formula  space group  functional  remark  maximum zone-center phonon frequency (no LO-TO splitting) [cm⁻¹]
Al$_3$Zn  P$\bar{6}$m2  PBEsol  without LO-TO splitting  284
ZnMgGeSe$_4$  I$\bar{4}$  PBEsol  without LO-TO splitting  280
Ba2FeO2F2  I4/mmm  r²SCAN  without LO-TO splitting  397
WLaMgCaO$_6$  Cm  r²SCAN  without LO-TO splitting  740